Computed values

Task: estimate the PET-OMat-S (machine-learned potential) result for AgAu3GeSb3 [Pm-3m] (remark: doubtful: the cell and its end members may not have kept one structure).
Answer: energy of mixing from Au4GeSb3 and Ag4GeSb3 in the Pm-3m structure 4.828 meV/atom

Task: estimate the vdW-DF-C09 result for Ag3AuGeSb3 [P4/mmm] (remark: doubtful: it includes the strain energy of another functional's geometry).
Answer: energy of mixing from Au4GeSb3 and Ag4GeSb3 in the Pm-3m structure 0.997 meV/atom